Within r²SCAN, CaCu2Al3 (space group P6/mmm) is found to have a formation energy per atom of -0.36 eV/atom.
Within r²SCAN, Hf7Ru(P2O7)8 (space group P1) is found to have a formation energy per atom of -2.76 eV/atom.
AlWCl8 (space group #63) was studied in r²SCAN, where its formation energy per atom equals -1.33 eV/atom.
Within r²SCAN, CrHf4N5 (space group #166) is found to have a formation energy per atom of -1.65 eV/atom.
Within r²SCAN, Y2Fe3Al (space group #166) is found to have a formation energy per atom of -0.12 eV/atom.
Within r²SCAN, SrO2 (space group #139) is found to have a formation energy per atom of -2.09 eV/atom. In experiments on it, the formation enthalpy is -153.6 kcal/mol, or -2.22 eV/atom (298 K).
Within r²SCAN, CsCl-type RuSi (space group #221) (no spin) is found to have a formation energy per atom of -0.65 eV/atom. In the lab, RuSi (phase not stated) shows a formation enthalpy of -84.5 kJ/mol, or -0.438 eV/atom (298 K).
Within r²SCAN, Ba8Pt5 (space group #166) is found to have a formation energy per atom of -0.76 eV/atom.
ordered Mg0.5Cd0.5O (space group #166) was studied in HSE06, where its formation energy per atom equals -1.86 eV/atom.
Within r²SCAN, Fe3Ga2Ge4 (space group #63) (no spin) is found to have a formation energy per atom of 0.15 eV/atom.
Within r²SCAN, La2WN3 (space group Immm) is found to have a formation energy per atom of -1.30 eV/atom.
Y2Zn7Al (space group P4mm) was studied in r²SCAN, where its formation energy per atom equals -0.38 eV/atom.
Ca5Ni3 (space group #140) was studied in revTPSS, where its formation energy per atom equals 0.06 eV/atom.
CaZnBi2 (space group #129) was studied in r2SCAN+rVV10, where its formation energy per atom equals -0.46 eV/atom.
Fe5Si (space group #164) was studied in r²SCAN, where its formation energy per atom equals -0.16 eV/atom.
Within r2SCAN+rVV10, BaTaO2N (space group P4/mmm) is found to have a formation energy per atom of -2.66 eV/atom.